Calculated properties

According to harmonic transition-state theory on rev-vdW-DF2, the reaction CH3* → CH2* + H* on Al/Ni-terminated NiAl(110) (remark: this method missed its lab check on barriers) has a log10 of the forward rate constant in s⁻¹ at 200 °C of 5.1, a log10 of the forward rate constant in s⁻¹ at 300 °C of 6.5, a log10 of the forward rate constant in s⁻¹ at 400 °C of 7.5 and a log10 of the reverse rate constant in s⁻¹ at 300 °C, per site at unit coverages of 8.8.

At the transition-state theory on r²SCAN+rVV10 level, (cyclopentadienyl)tris(dimethylamido)hafnium adsorbed on a full inhibitor layer of C6H6 (bound by C6H6 → C6H6*; 2.5 per nm²), less one molecule per cell, on bare Ru(0001) (1.57 nm² cell) (remark: not checked against measurements; with estimated vibrations) shows an activation energy of non-dissociative desorption at 250 °C (Arrhenius) of 1.65 eV, a log10(ν_des / s⁻¹) for desorption of the intact molecule at 250 °C of 23.9, a base-10 logarithm of the rate constant for desorption of the intact molecule in s⁻¹ at 150 °C of 4.2, a base-10 logarithm of the rate constant for desorption of the intact molecule in s⁻¹ at 250 °C of 8.0 and a base-10 logarithm of the rate constant for desorption of the intact molecule in s⁻¹ at 350 °C of 10.5.

According to optB88-vdW//rev-vdW-DF2, the reaction Mo(N(CH3)2)4(NH2)* → Mo(N(CH3)2)4(NH)* + H* on Mo/N-terminated β-Mo2N(001) (remark: this method puts whole depositions too far uphill) has a reaction energy at infinite separation of the adsorbed species of -0.41 eV.

At the rev-vdW-DF2 level, the reaction SiHF3* → SiF3* + H* on Mo/Si-terminated tetragonal MoSi2(110) (remark: this method missed its lab check; it probably has a faster way to split; DFT didn't follow the whole path; an earlier saddle may be higher) shows an activation energy (Ea) relative to the adsorbed reactant state of 0.95 eV and a transition-state energy relative to the gas-phase reactant of -0.15 eV.

At the RPBE//r²SCAN+rVV10 level, the reaction Al(PMe3)2* + 3 F* → Al vacancy + AlF3(PMe3)2(g) at a top Al atom (originally bonded to 4 F and 2 O) on AlOF in amorphous form (rebuilt surface, 1.39 nm² simulation cell) (remark: not checked against measurements; a state may be metastable; one site of one small amorphous model) shows an etch product desorption energy of 0.84 eV.

At the RPBE + defect scattering theory level, C on the Si site (C(Si)) in titanium monosilicide (space group Pnma) (remark: not checked against measurements; only the initial slope, as a whole at.% may add far less) shows a direction-averaged residual resistivity per atomic percent in the dilute limit of 7.43 μΩ cm per at.%.

According to r2SCAN meta-GGA, an O atom (bonded to 2 In and 2 Ga; 2.51 Å from the defect) at an O vacancy holding one H (charge -1; as H on metal; the missing O was bonded to 1 In and 3 Ga; nearest metals In at 2.0 Å, Ga at 2.1 Å, Ga at 2.2 Å, Ga at 2.4 Å and Ga at 3.2 Å) in amorphous In-Ga-O with In:Ga = 1:2 (remark: such values missed their lab check; a learned potential made the glass; metals trap two of the electrons, and in HSE06 such forms are almost never as stable as charge +1) has a ¹⁷O quadrupole coupling constant (C_Q) of 2.44 MHz and an EFG asymmetry parameter η of 0.53.

According to RPBE on r²SCAN geometries, Si replacing Cu at the peak of the γ-surface path for a 1/6[112̄] displacement on (111) in copper (space group Fm3̄m) (remark: not checked against measurements) has an E_seg at the site nearest the fault plane, negative for binding of -0.053 eV.

According to scalar-relativistic CCSD(T), an isolated neutral F–Ne atom pair (head-on approach along the lowest potential curve found, at the stated c.m. energy) (remark: not checked against measurements) has an internuclear separation at closest approach for E = 1000 eV of 0.2948 Å and an internuclear separation at closest approach for E = 3000 eV of 0.166 Å.

According to DFT (PBEsol), the band of the twist of CH2 bonded to C and S (mixed with the rock of CH3 bonded to C; the higher in wavenumber of 2 such; one mode per cell) at the reacting site after the step EtSH → SEt* + H* (EtSH dissociates at a bond to H) on bare cobalt (0001) substrate (0.8 nm² supercell) (remark: such values missed their lab check in r2SCAN+rVV10; the product may have lower forms) has a harmonic vibrational frequency of 1192 1/cm.

At the PBEsol on HSE06 geometries level, a Si interstitial (Siᵢ) in 4H-silicon carbide (space group P6₃mc) (4H polytype, charge -1, spin 1/2, about C1 symmetry, nucleus: C with 4 Si at 1.79 to 1.94 Å, 1.85 Å from the atom with the most spin) (remark: this charge is never the stable one) shows a ¹³C Fermi contact term a of 17.2 MHz, a b(¹³C) (where A∥ = a + 2b) of 3.12 MHz and a spin density integrated over the atom's Voronoi cell of 0.033 electrons.

According to r2SCAN meta-GGA, a Ta interstitial (Taᵢ) in boron carbide (space group Cm) (remark: the spin is unsure; a lower state may be missing) has a number of unpaired electrons (q = +3) of 0.0, a number of unpaired electrons (q = +1) of 0.0, a number of unpaired electrons (q = 0) of 1, a number of unpaired electrons (q = -1) of 0.0, a number of unpaired electrons (q = -3) of 0.0 and a Ta local moment for q = 0 (PAW sphere) of 0.06 Bohr magnetons.